Task: estimate the WC result for 3C-SiC (remark: doubtful: it includes the strain energy of another functional's geometry).
Answer: total energy with respect to the P63mc structure (form 1) 0.64 meV/atom

Q: What does r2SCAN+D3(BJ) give for ZnS (space group P63/mmc)?
A: The total energy with respect to the P63mc structure (form 1) is 307.2 meV/atom.